- a-InGaZnO₄ (cooling rate 270 K/ps), In atom (bonded to 5 O; 3.66 Å from the defect) at an O vacancy (charge 0; the missing O was bonded to 3 In and 1 Ga; nearest metals In at 1.5 Å, In at 2.1 Å, In at 2.4 Å, Ga at 2.8 Å and In at 3.7 Å): LAK on r2SCAN geometries (remark: such values missed their lab check, which had only other elements; a learned potential made the glass) ¹¹⁵In NMR quadrupolar coupling parameter C_Q 173 MHz